First-principles data

formula; symmetry; case; method; remark; surface energy [J/m²]
Zr2CoP(111) surface; P21/m; without spin polarization; DFT (PBEsol); -; 1.81
ZrNi4In(331) surface; F-43m; -; DFT (r2SCAN); -; 2.03
AgTiO(PO4); Pna21; (011) surface; DFT (r2SCAN); perhaps lowered by a distortion; 0.86
Sr3WO6; P21/c; (10-1) surface; DFT (r2SCAN); -; 0.96
Fe2Co3Al(10-13) surface; P-3m1; -; DFT (r2SCAN); -; 2.76
La5CuBi3(11-20) surface; P63/mcm; -; r2SCAN+rVV10; -; 0.95
CaMg7Cd24Te32; Fmm2; (113) surface; DFT (r2SCAN); -; 0.42
PtPb2(110) surface; I4/mcm; -; DFT (r2SCAN); -; 0.39
ThCr2Si2C(001) surface; P4/mmm; without spin polarization; DFT (LDA); -; 2.15
cubic SrSnO3; Pm-3m; (110) surface; r2SCAN+rVV10; -; 1.60
Sc5Bi4Se(112) surface; I4/mmm; -; r2SCAN+rVV10; -; 0.72
Y3Fe4GaO12(110) surface; I-42d; -; r2SCAN+U; -; 1.96
As3TeSe6(10-1) surface; P21/m; -; r2SCAN+rVV10; perhaps lowered by a distortion; 0.28
Ti3GaH(111) surface; Pm-3m; -; DFT (r2SCAN); -; 1.92
Pt2MnAl; I4/mmm; (213) surface; DFT (r2SCAN); -; 1.70
HfNb2C3(10-12) surface; P-3m1; -; DFT (r2SCAN); -; 1.66
ScHf5N4(201) surface; C2/m; -; DFT (r2SCAN); -; 2.27
BiAl(BO3)2(11-1) surface; C2; -; DFT (r2SCAN); -; 0.77
BaCaSb3(210) surface; Pnna; -; r2SCAN+rVV10; perhaps lowered by a distortion; 0.49
Ti3SnC; Cmcm; (130) surface; DFT (r2SCAN); -; 1.78
RbLaSe4; P4/nbm; (001) surface; r2SCAN+rVV10; -; 0.42
ThTiGe3; P63/mmc; (30-31) surface; DFT (r2SCAN); -; 1.18
Mn3Fe9Rh; P1; (-121) surface; DFT (r2SCAN); -; 2.15
Fe2Al13(212) surface; P-1; -; DFT (r2SCAN); -; 1.03
Sc4V23PtGe24; C2; (010) surface; DFT (r2SCAN); -; 1.62
Rb2InGe4As7(20-1) surface; Cm; -; r2SCAN+rVV10; perhaps lowered by a distortion; 0.47
Hf2Ti3Ga4(001) surface; P21/c; -; DFT (r2SCAN); -; 2.12
BaCu2GeTe4(120) surface; Ama2; -; r2SCAN+rVV10; -; 0.47
Mg2Ag5Sn(031) surface; Pbam; -; DFT (r2SCAN); -; 0.79
Sr7Cu16VSi8Se32; P1; (-111) surface; DFT (r2SCAN); -; 0.31
Y4IrCu3; Im-3m; (111) surface; DFT (r2SCAN); -; 1.32
AuBe5-type ZrNi5; F-43m; (211) surface; DFT (r2SCAN); -; 2.43